DFT results

Within r2SCAN shifted to the HSE06 gap + spin-orbit coupling, AlBi2BrSe4 (space group C2/m) is found to have a refractive index in the long-wavelength limit of 3.28, an ε_inf of 10.8, a n(589 nm) of 4.11, a zero-frequency electronic birefringence Δn(0) of 0.308, a birefringence at a wavelength of 589 nm of 0.612 and a direct absorption edge (α = 1 μm⁻¹) of 1.77 eV.
Within r²SCAN, CaY3Pt8 (space group P3m1) is found to have an EFG V_zz (Ca) of -0.10 ×10²¹ V/m², an asymmetry parameter of the electric field gradient at Ca of 0.00, a magnitude of C_Q(Ca) of 0.100 MHz and a position of the highest-frequency peak in the calcium NQR spectrum of 0.021 MHz.